First-principles data

1. Zn4MnTe4Se (I-4): DFT-r2SCAN (remark: the magnetic order is undecided) net moment 0.50 μB per atom
2. Li4Fe3GaO8 (R-3m): DFT-r2SCAN net moment 0.00 μB per atom